Calculated properties

ordered Hf0.8Zr0.2Fe in P4/mmm by MACE-MPA-0 (machine-learned potential) (remark: without LO-TO splitting) → highest optical phonon frequency at Γ 244 1/cm
intermetallic SrRu2Ga5 in Immm by PBEsol (remark: without LO-TO splitting) → highest optical phonon frequency at Γ 308 1/cm
ScGaB2O6 in R-3 by SevenNet-0 (machine-learned potential) (remark: without LO-TO splitting) → highest optical phonon frequency at Γ 1179 1/cm
RbLiHgTe2 (rubidium lithium mercury telluride) in I-4m2 by AM05 (remark: without LO-TO splitting) → highest optical phonon frequency at Γ 284 1/cm
intermetallic CoAl4Ni2Cu in P4mm by PET-OMat-S (machine-learned potential) (remark: without LO-TO splitting) → highest optical phonon frequency at Γ 366 1/cm
ZnAlGaSe2Te2 in C2 by PET-OMat-S (machine-learned potential) (remark: without LO-TO splitting) → highest optical phonon frequency at Γ 326 1/cm
Fe2CoPt3 in Cmmm by PET-OMat-S (machine-learned potential) (remark: without LO-TO splitting) → highest optical phonon frequency at Γ 249 1/cm
Al5WCo4 in P4/mmm by PET-OMat-S (machine-learned potential) (remark: without LO-TO splitting) → highest optical phonon frequency at Γ 413 1/cm